First-principles data

cubic Sc2O3 (Ia-3), vanadium at the scandium position, 24d site, 6-fold O coordination, mean distance 2.12 Å by DD-RSH-CAM (remark: this charge state isn't settled) => distance between V and its nearest neighbor O in the -1 charge state 2.15 Å, off-center distance of the V dopant, charge state -1 0.01 Å, distance between V and its nearest neighbor O in the -2 charge state 2.09 Å, off-center distance of the V dopant, charge state -2 0.23 Å, distance between V and its nearest neighbor O in the -4 charge state 2.03 Å, off-center distance of the V dopant, charge state -4 0.59 Å